Calculated properties

detailed balance with unit sticking on optB88-vdW//rev-vdW-DF2 run on SiCl3F(ads) on hex. MoSi2(10-11) (Si-term.) (remark: the same calculation in rev-vdW-DF2 missed its lab check on binding energies) finished: log10 of the desorption rate constant in s⁻¹ (200 °C) = 11.2, log10 of the desorption rate constant in s⁻¹ (300 °C) = 11.9, log10 of the desorption rate constant in s⁻¹ (400 °C) = 12.4
rev-vdW-DF2 run on Co(0001) (clean surface), ordered monolayer of the thiol C2H6S (R-SH → RS* + ½ H2, R = ethyl), packing density 4.76 molecules/nm², 1 per supercell (remark: this kind of calculation missed its lab check) finished: monolayer thickness (from the uncoated surface's top atom to the molecules', not counting H) = 3.5 Å
RPBE//rev-vdW-DF2 run on the reaction Al(CH3CH(CH2)CH3)Cl* → Al(CH3CH(CH2)CH3)* + Cl* on Al-terminated γ-TiAl(110) (remark: this method puts whole depositions too far uphill) finished: reaction energy (each species adsorbed separately) = 0.09 eV
DLPNO-CCSD(T)/CBS//B3LYP-D4 plus ωB97M-V/SMD solvation run on hydrolysis of the Si-Si bond in SiH2(OH)-Si(OH)3 (a cluster model of silicon) in aqueous solution, associative mechanism, in pure water, 3 extra water molecules treated explicitly (remark: this method missed its lab check; the change with temperature is unreliable) finished: log10 of the Eyring rate per bond in s⁻¹ (80 °C, in pure water) = -7.9, log10 of the Eyring rate per bond in s⁻¹ (160 °C, in pure water) = -5.8
a collision-limit estimate on ωB97M(2)//PBE0-D3(BJ) run on the gas-phase reaction Pd(EtCp)2 → Pd(EtCp) + EtCp (remark: not checked against measurements; a ground state's spin is unsure) finished: log10 of an upper bound on the high-pressure rate constant in s⁻¹ (200 °C) = -9.1, log10 of an upper bound on the high-pressure rate constant in s⁻¹ (300 °C) = -3.9, log10 of an upper bound on the high-pressure rate constant in s⁻¹ (400 °C) = -0.3
ωB97M-V//ωB97X-D3(BJ) run on gas-phase reaction e + IrF(CO) → CO⁺ + IrF + 2e (remark: not checked against measurements; includes a large, rough spin-orbit shift) finished: thermochemical threshold energy at 0 K = 16.77 eV
ωB97M-V//ωB97X-D3(BJ) run on gaseous RuF2Cl⁻, anion of: chlorodifluororuthenium finished: ground-state spin multiplicity = 5
r2SCAN meta-GGA run on a stack of GeO2 on Ge(110), interface 2 (remark: one small model of the interface; the same calculation in HSE06 missed its lab check) finished: valence band offset (VBM of Ge less that of amorphous GeO2) = 2.74 eV, conduction band offset (CBM of amorphous GeO2 less that of Ge) = 0.93 eV
r2SCAN meta-GGA run on 3C-SiC, hydrogen hopping between interstitial positions, path: the lowest for long-range travel, charge +1 (remark: it may have changed its form; not checked against measurements) finished: migration barrier at +2% biaxial strain in the (001) plane in the most favourable orientation = 0.582 eV
r2SCAN meta-GGA run on RuAl (CsCl prototype), Σ3 (111)[1-10] symmetric tilt grain boundary, Cu on Al site, Al-site substitution at the site of greatest compression, GB area per solute 0.62 nm² (remark: not checked against measurements) finished: segregation energy from a substitutional site in bulk RuAl (negative if bound) = -0.47 eV
RPBE//rev-vdW-DF2 run on reaction PhEt* + O* → cyclo[C(CHCH3)CHCHCHCHCH]* + OH* on Mo(110), PhEt: ethylbenzene (remark: not checked against measurements) finished: reaction energy (each species adsorbed separately) = 0.80 eV
r2SCAN meta-GGA run on anatase (TiO2), H(i)-Al(Ti) complex, ground-state structure at each charge state q (remark: not checked against measurements) finished: lowest principal value of the elastic dipole (positive if it expands the crystal) (charge 0) = -3.0 eV, middle principal value of the elastic dipole (positive if it expands the crystal) (charge 0) = -2.2 eV, highest principal value of the elastic dipole (positive if it expands the crystal) (charge 0) = -1.1 eV
BEEF-vdW on rescaled rev-vdW-DF2 geometries run on C substituting for one Ni atom at a depth of 0.1 Å in Ni/Si-terminated NiSi(010), axis convention b < a < c, C relaxes away from the substitutional site (remark: the same calculation in rev-vdW-DF2 missed its lab check on pure metals; a host atom moved far off its site) finished: substitution energy (C taken from gaseous CH4 minus 2 H2, Ni returned to ferromagnetic solid Ni) = 2.73 eV, segregation energy (from the like site 5.0 Å deep, negative if this site is favored) = -1.83 eV
transition-state theory on HSE06-D3(BJ)//r2SCAN+rVV10 run on H-terminated Si0.5Ge0.5(100)-(2×1) (one H per dimer atom), reaction Si-H* + SiHCl3 → Si-Cl* + SiH2Cl2, 1.22 nm² supercell, gas pressure 10 Pa (remark: r2SCAN+rVV10 missed its lab check on sticking probabilities; one random arrangement of the alloy; with estimated vibrations) finished: log10 of the net rate per site in s⁻¹, ignoring competing reactions (150 °C) = -12.7, log10 of the net rate per site in s⁻¹, ignoring competing reactions (250 °C) = -10.3, log10 of the net rate per site in s⁻¹, ignoring competing reactions (350 °C) = -8.6, log10 of the net rate per site in s⁻¹, ignoring competing reactions (450 °C) = -7.3
r2SCAN+rVV10 run on fluorinated MgO (111) facet (13.1 bridging F/nm² before exchange) that has lost 4.4 O/nm² and gained 2 F for every O lost, 0.92 nm² slab cell (remark: a rebuilt layer, which a real surface needn't reach) finished: shift of the vacuum level from the unmodified surface (against the potential deep in the slab) = 0.24 eV
transition-state theory on ωB97M-V//r2SCAN+rVV10 run on a-SiO2 slab with 4.1 surface OH per nm², ZrCl4 adsorbed on a full inhibitor layer of (dimethylamino)trimethylsilane (bound by SiMe3(NMe2) + H* → SiC3H9* + C2H7N; 2.8 per nm²), less one molecule per cell,, 1.45 nm² supercell, gas pressure 10 Pa (remark: not checked against measurements; one patch of a glass that a learned potential made; the slab has a lower form; with estimated vibrations) finished: log10 of the equilibrium fractional coverage by the intact molecule, ignoring reactions (250 °C) = -2.8
r2SCAN+rVV10 + transition-state theory with a kT/h prefactor run on O vacancy near the interface between amorphous HfO2 and monolayer WS2, HfO2 on top, 1.1 Å into the amorphous HfO2 from interface 1, total charge +2, reaction: H in the O vacancy + H on a nearby anion → the vacancy + H2 (remark: one path at one site in one model; may include a change elsewhere in the stack; the reactants have a lower arrangement; not checked against measurements) finished: log10 of the zero-point-corrected forward rate per second (at 125 °C) = 1.1, log10 of the zero-point-corrected forward rate per second (at 400 °C) = 6.1
HSE06 + one-dimensional multiphonon theory run on monoclinic ZrO2, Hg(Zr) center, spin-polarized, total moment 1 μB at charge state -3 and 0 μB at charge state -4 (remark: one charge is never the lowest (negative U); it has rearranged away from the named sites; other routes probably dominate; the repulsion is overstated; such values missed their lab check badly, and real capture can be far faster) finished: direct multiphonon capture cross-section at 300 K (electron capture at charge -3) = 5.8e-22 cm², direct multiphonon capture cross-section at 150 K (electron capture at charge -3) = 2.2e-23 cm², direct multiphonon capture cross-section at 450 K (electron capture at charge -3) = 2.5e-21 cm², direct multiphonon capture coefficient at 300 K (electron capture at charge -3) = 3.9e-15 cm³/s, activation energy of the capture cross-section near 300 K (electron capture at charge -3) = 0.10 eV
HSE06 (partly with r2SCAN force constants) + T-matrix and Boltzmann transport run on β-Si3N4, As(i) center, q = +2, spin 1/2, defects at 1×10²⁶ m⁻³, phonon-electron scattering omitted, mean over crystal directions (remark: the same calculation in r2SCAN missed its lab check on dopants that give free carriers; the defect's scattering is probably a little low; leaves out scattering by the defect's spin or reorientation; this method makes the pure crystal's conductivity far too high; rough, as an atom is too loosely held to be harmonic) finished: lattice thermal conductivity at 200 K = 169 W/(m K), lattice thermal conductivity at 400 K = 92.3 W/(m K), lattice thermal conductivity at 600 K = 62.5 W/(m K)
rev-vdW-DF2 run on AlH2/Ir(111) (remark: a bond is so stretched that an adsorbate may be little more than its pieces) finished: shortest bond from adsorbate Al to surface Ir = 2.49 Å, shortest bond from adsorbate H to surface Ir = 1.62 Å, Al-H bond length within the adsorbate = 1.58 Å
scalar-relativistic r2SCAN run on silicon–xenon neutral-atom pair in isolation, pair energy minus the sum of the isolated-atom energies, lowest state found (remark: not checked against measurements) finished: interaction energy (2 Å apart) = 3.543 eV, interaction energy (2.2 Å apart) = 1.438 eV, interaction energy (2.4 Å apart) = 0.468 eV, interaction energy (2.6 Å apart) = 0.045 eV, interaction energy (2.8 Å apart) = -0.119 eV
ωB97M-V//ωB97X-D3(BJ) run on gas-phase ion-pair dissociation e⁻ + BBr2I → BBrI⁺ + Br⁻ + e⁻ (remark: not checked against measurements) finished: thermochemical threshold energy at 0 K = 7.84 eV
r2SCAN+rVV10 run on hydroxylated monoclinic HfO2(-111) with 2.3 terminal and 2.3 bridging OH/nm², reaction O-H* + O-ZnEt* → (O)2Zn* + C2H6 (later ligand exchange; following O-H* + ZnEt2 → O-ZnEt* + C2H6; the grafted Zn is bonded to one O and one OH of the surface), in-plane supercell area 1.31 nm² finished: Bader charge of the reacting O atom at the transition state = -1.25 e, Bader charge of the reacting H atom at the transition state = 0.41 e, Bader charge of the reacting Zn atom at the transition state = 1.23 e, Bader charge of the reacting C atom at the transition state = -0.37 e
RPBE-D3//r2SCAN+rVV10 run on SiCl4 on bare La2O3(0001) in its hexagonal polymorph, 0.83 intact molecules per nm² (remark: not checked against measurements; at best metastable, as a reacted form is lower in r2SCAN+rVV10) finished: adsorption energy (negative if bound) = -1.15 eV